Simulation summary

[HSE06 hybrid DFT] HfO2 (space group Pca21), Al on Hf's site next to F on O's site, charge -1, spin 1/2, on the O site with 3 Hf at a mean 2.10 Å, about C1 symmetry, nucleus: Hf with 7 O at 2.05 to 2.23 Å, 3.42 Å from the atom with the most spin (remark: this charge is never the stable one; the electron may be partly the host's own): net unpaired spin inside the atomic Voronoi polyhedron = 0.019 electrons, integrated s spin density inside the atomic PAW sphere = 0.001 electrons, d-projected spin magnetization within the atom's PAW sphere = 0.018 electrons